DFT results

a-In-Ga-O (cation ratio In:Ga = 1:5), O atom (neighbours Ga at 1.83 Å (which has 3 O), Ga at 1.90 Å (4 O), In at 2.15 Å (5 O); 3.0 Å from the defect) at an O vacancy holding one H (charge +1; as H on metal; the missing O was bonded to 3 Ga; nearest metals Ga at 1.9 Å, Ga at 2.2 Å, Ga at 2.5 Å, Ga at 3.4 Å and Ga at 3.4 Å); HSE06 ΔSCF on r2SCAN geometries (remark: not checked against measurements; a learned potential made the glass; includes a lasting rearrangement of the glass; without the cell's charged background, about 0.2 eV higher per unit of positive charge); O 1s XPS binding energy shift vs. the mean over O atoms in the defect-free film: -0.23 eV
defect complex of C_O and H near the interface of amorphous Al2O3 on amorphous InGaZn4O7, 6.6 Å deep in a-InGaZn4O7, measured from interface 1; DFT-HSE06 (remark: one site in one model; the passivant doesn't stay bonded at the defect); total spin magnetization in charge state +2: 1 Bohr magnetons; maximum on-site spin moment from Hirshfeld partitioning, on C, charge state +2: 0.45 Bohr magnetons
gaseous Zn4(C5H9O2)4(Et)4 in the saturated vapor over solid Zn4(C5H9O2)4(Et)4 (C5H9O2 has SMILES [O-]CC1CCCO1), molecular solid, space group: I41/a, formula units per primitive cell: 2; rev-vdW-DF2 (remark: this method missed its lab check on differences between like compounds; melting and decomposition are ignored; this method overstates metal-organics' vapor pressures, on average over tenfold; this functional's sublimation energies depend on the pseudopotentials); mole fraction in the saturated vapor at a total pressure of 1 Torr: 0.0023
alpha-quartz O2Si (space group P3221, #154), Na-Ge pair (Na_i–Ge_Si), N↑ − N↓ equivalent to 0 μB at q = +1 and 1 μB at q = 0, higher-lying local minimum at q = 0; DFT-r2SCAN (remark: one charge is never the lowest (negative U); such barriers missed their lab check, and real ones can be far lower); classical hole capture barrier at charge 0 from the configuration coordinate diagram: 1.12 eV
short-circuited MoSi2(110)/wurtzite AlN(0001)/MoSi2(110) capacitor, 8 cation planes thick, tetragonal MoSi2 strained to fit the film, abrupt single-domain model, polarized from bottom to top, with one N vacancy in the outermost layer at the top interface, one per 75 Å², neutral cell, planes counted from the interface that the polarization points away from; r2SCAN+rVV10 (remark: not checked against measurements; an electrode reconstructed); out-of-plane polar cation–anion displacement in cation layer 7: 0.59 Å; out-of-plane polar cation–anion displacement in cation layer 8: 0.65 Å
amorphous 5:1:6 indium-gallium-zinc oxide, O atom (neighbours Zn at 1.96 Å (which has 5 O), In at 2.09 Å (5 O), In at 2.14 Å (5 O), In at 2.40 Å (6 O)), quench 7, defect-free, rearranged to lower energy, 1 eV broadening, energies calibrated to expt. ZnO peak; r2SCAN with half a core hole (remark: not checked against measurements; a learned potential made the glass); O K-edge absorption cross section at the 1st of 6 peaks: 0.87 Mb; O K-edge absorption cross section at the 2nd of 6 peaks: 0.77 Mb; oxygen K-edge X-ray absorption cross section at peak 3 of 6: 0.92 Mb; maximum cross-section of the 4th of 6 peaks in the O K-edge absorption spectrum: 0.79 Mb; maximum cross-section of the 5th of 6 peaks in the O K-edge absorption spectrum: 0.57 Mb; maximum cross-section of the 6th of 6 peaks in the O K-edge absorption spectrum: 0.43 Mb
a-In-Ga-O (cation ratio In:Ga = 3:1), O atom (bonded to 3 In and 1 Ga; 3.27 Å from the defect) at an O vacancy holding one H (charge +1; as H on metal; the missing O was bonded to 4 In; nearest metals In at 2.0 Å, In at 2.2 Å, In at 2.4 Å, In at 2.6 Å and In at 3.3 Å); DFT-r2SCAN (remark: such values missed their lab check; a learned potential made the glass); oxygen-17 quadrupolar coupling C_Q: 1.31 MHz; asymmetry parameter of the nuclear quadrupole interaction: 0.22
single ruthenium adatom at an A-type step, with its square microfacet, on Hf(0001); transition-state theory on r2SCAN+rVV10 with PBEsol's prefactor (remark: this method missed its lab check on barriers; the slab's magnetism may be an artefact); adatom jump rate per path on the terrace at 25 °C: 4.6e+07 s⁻¹; adatom jump rate per path on the terrace at 100 °C: 4.3e+08 s⁻¹; adatom jump rate per path on the terrace at 250 °C: 5.5e+09 s⁻¹; adatom jump rate per path on the terrace at 400 °C: 2.3e+10 s⁻¹
a-Ga-Zn-O (cation ratio Ga:Zn = 1:5), Zn atom (bonded to 5 O; 3.56 Å from the defect) at interstitial H (charge -1; as H on metal; nearest metals Zn at 1.7 Å, Zn at 1.7 Å, Zn at 2.2 Å, Zn at 2.8 Å and Zn at 3.4 Å); LAK on r2SCAN geometries (remark: such values missed their lab check; a learned potential made the glass; usually not the lowest form at this charge); ⁶⁷Zn quadrupole coupling constant (C_Q): -26.6 MHz
h-BN, N-Mg pair (N_B–Mg_B), at the measured lattice, charge -1, atom: Mg with 4 N at 1.89 to 2.24 Å, part of the defect; PBEsol ΔSCF on r2SCAN geometries (remark: such values missed their lab check, which had only other elements; the frozen core may make Mg's shifts 10 to 20% too large); Mg 2p binding energy minus that of magnesium substituting for boron in charge state -1: 0.28 eV
cubic Y2O3 (space group Ia-3), Pd migration by the interstitial mechanism, path: the lowest for long-range travel, charge 0; DFT-HSE06 (remark: not checked against measurements); migration barrier: 0.40 eV
CMo2 (space group Pbcn, #60), uniaxial tension along [001] in the ζ-Fe2N-type cell (a < c < b), remaining stress components fully relaxed; DFT-r2SCAN (remark: past the first instability in r2SCAN); stiffness of the softest long-wavelength acoustic mode at a tensile strain of 15%: 32.4 GPa; stiffness of the softest long-wavelength acoustic mode at a tensile strain of 17.5%: 17.8 GPa
β-Si3N4(0001) with 6.0 NH2 and 6.0 NH per nm², band of the bend of CH bonded to two C and Hf (mixed with the C-C stretch of CH bonded to two C and Hf; the highest in wavenumber of 5 such; 2 modes per cell) at the reacting site after the step N-H* + HfCp(NMe2)3 → N-Hf(C5H5)(NMe2)2* + HNMe2, 1.5 nm² cell; DFT-PBEsol (remark: not checked against measurements; the product may have lower forms); IR intensity per cell with the field normal to the surface: 0.5 km/mol
antipolar o-HfO2 (Pbca) with Ti substituted at 12.5% of the cation sites, Hf28Ti4O64 SQS supercell, one configuration, matched to the polar phase's (111) plane at 0% biaxial strain, own lowest-energy orientation; DFT-PBEsol (remark: not checked against measurements); minimum pseudocubic lattice parameter: 4.958 Å; median of the three pseudocubic lattice parameters: 5.016 Å; maximum pseudocubic lattice parameter: 5.196 Å
amorphous-phase Ga2O3, O atom (bonded to 3 Ga; 3.01 Å from the defect) at interstitial H (charge -1; as H on metal; nearest metals Ga at 1.6 Å, Ga at 2.8 Å, Ga at 2.9 Å, Ga at 3.0 Å and Ga at 3.2 Å); HSE06 on r2SCAN geometries (remark: such values missed their lab check; a learned potential made the glass; usually not the lowest form at this charge); oxygen-17 quadrupolar coupling C_Q: 4.85 MHz
Cu (space group Fm-3m, #225), atomic boron adsorbed on the (111) surface, unreconstructed, B step (close-packed, triangular microfacet), vicinal (332), terrace width 11.7 Å, 1 B per 7.6 Å of step, B in a mid-terrace hcp hollow bonded to 3 terrace Cu; DFT-PBEsol (remark: converged only to about 0.04 eV); work function change relative to the clean surface: 0.12 eV
corundum (Al2O3), La-Ga pair (La_Al–Ga_Al), charge +1, spin 1/2, about C1 symmetry, nucleus: O with 3 Al at 1.87 to 2.00 Å and 1 O at 2.13 Å, with the most spin; PBEsol on HSE06 geometries; isotropic ¹⁷O hyperfine constant A_iso: -29.8 MHz; axial component of the ¹⁷O hyperfine tensor, (A∥ − A_iso)/2: -68.9 MHz; ¹⁷O quadrupole coupling constant: -5.87 MHz; ∫(ρ↑ − ρ↓) dV over the atom's Voronoi cell: 0.430 electrons
splitting of adsorbed NbF5 into adsorbed NbF4 and one fluorine adatom on Si-terminated NbSi2(10-12) with silicon predeposited at an areal density of 13.7 atoms/nm², in-plane cell area 1.53 nm²; harmonic transition-state theory on rev-vdW-DF2 (remark: this method missed its lab check on clean surfaces' barriers; the layer has a lower arrangement that the search missed; may be too fast, as any rise to the separated fragments isn't counted); base-10 logarithm of the reactive sticking coefficient at 300 °C: 0.0
SiO2 on 4H-SiC(0001) and (000-1), C atom (bonded to 3 C at 1.57 to 1.58 Å; 0.5 Å from the defect's centre; 3.4 Å into the 4H-SiC from the interface at the C face (000-1) of 4H-SiC) at a Si vacancy (charge +1; spin moment 1 μB; 3.8 Å into the 4H-SiC from the interface at the C face (000-1) of 4H-SiC) in a stack; DFT-HSE06 (remark: one small model of the interface; atoms move off their sites); ground-state IAO charge of C: -0.05 e
a-In-Zn-O (cation ratio In:Zn = 1:2), Zn atom (with a share of the trapped electrons; neighbours O at 1.97, 2.01 and 2.43 Å; nearest metal Zn at 2.43 Å; 1.48 Å from the defect) at an O vacancy (charge 0; the missing O was bonded to 1 In and 3 Zn; nearest metals Zn at 1.5 Å, Zn at 1.7 Å, Zn at 1.8 Å, In at 2.8 Å and In at 2.9 Å); DFT-r2SCAN (remark: not checked against measurements; a learned potential made the glass; with the core hole its sign may differ); initial-state Zn 1s core-level binding energy shift relative to the Zn average in the defect-free film: 1.30 eV; change in the atom's initial-state Zn 1s binding energy on introducing the defect: 1.10 eV
cubic SeZn, H-In pair (H_i–In_Zn), charge 0, atom: In with 1 H at 1.81 Å and 4 Se at 2.63 to 2.84 Å, part of the defect; r2SCAN ΔSCF (remark: such values missed their lab check, which had only other elements); In 3d binding energy minus that of indium substituting for zinc in charge state +1: -1.05 eV; initial-state contribution to the In 3d core-level shift relative to substitutional In on the Zn site in charge state +1: -1.04 eV; final-state screening term in ΔE_B(In 3d) relative to In_Zn(q = +1): -0.01 eV
Si–Co–Si-terminated CoSi2(111) dosed from the pristine state to 16.4 adsorbed Br per nm², removal of one surface atom as Co(g), surface area of 1.10 nm² per cell; r2SCAN+rVV10 (remark: not checked against measurements; a rebuilt layer, which a real surface needn't reach; an upper bound; r2SCAN+rVV10's magnetism here may be an artefact); ΔE_removal at the most favorable site found, with any ligands drawn from the surface: 5.59 eV
sinoite (N2OSi2), P-P pair (P_Si–P_Si), charge +1, spin 1/2, about C1 symmetry, nucleus: P with 3 N at 1.66 to 1.67 Å, part of the defect and with the most spin; r2SCAN on HSE06 geometries (remark: this charge is never the stable one; the isotropic part lacks core polarization); ³¹P Fermi contact hyperfine constant: 3543 MHz; anisotropic part of the ³¹P hyperfine tensor, (A∥ − a_iso)/2: 172 MHz
DB_As (back bonds to two Ga and one In) near the interface of Al2O3 with (110)-oriented In0.5Ga0.5As, 1.0 Å into the In0.5Ga0.5As from interface 1, the upper (110) face of In0.5Ga0.5As against Al2O3, total charge 0, reaction: As• + H2O → As-OH + H; DFT-r2SCAN (remark: one path at one site in one model; the released atom ends up bonded, not free; an end point may not be fully relaxed; more than one step, with one saddle converged; the path dips below its start; not checked against measurements); forward energy barrier: 1.34 eV